First-principles data

Crystal	Space group	System	experiment	Method	Computed energy gap [eV]
Ti2Mo2GeSi	P4mm	-	-	HISS	0.00
tetragonal ordered ZnS0.25Se0.75	No. 115	-	-	DSH	3.14
KCdClBr2	P21/m	-	-	DFT-HSE06	4.25
tetragonal AuYOSe	No. 129	-	-	MS-PBEl	0.67
Ca2HgO2Cl2	C2/m	-	-	DSH	6.63
orthorhombic Ta-Ru-Cu compound Ta3Ru4Cu	No. 47	uniaxial [001] strain of +1.5%	-	rev-vdW-DF2	0.00
trigonal calcium magnesium antimonide CaMg2Sb2	No. 164	-	-	DFT-HSE06	1.36
CsCl-type cobalt monoaluminide	-	[110]–[001] shear strain: +2.4%	unstrained CoAl (Pm-3m): band gap = 0 eV (metallic, no gap)	DFT-HSE06	0.00
cubic Zr-Nb-V compound ZrNbV4	No. 216	uniaxial [111] strain of +0.5%	-	DFT-PBEsol	0.00
tetragonal La-Y-Cd compound LaY4Cd	No. 123	-	-	HSEsol+SOC	0.00
orthorhombic Al2Ga2PN3	No. 25	-	-	HISS	0.98
Sr2Se3	I41md	at 2 GPa	-	DFT-HSE06	1.20
cubic indium mononitride	-	-	band gap = 0.61 eV (zincblende, direct)	vdW-DF2	0.00
monoclinic dialuminum trisulfide	No. 12	-	Al2S3 (P61): band gap = 4.1 eV	RS-DDH	2.68
HgF2	Fm-3m	-	-	B3PW91	3.08
Zr2VMn	R-3m	on the lattice of Zr2VW	-	DFT-PBEsol	0.00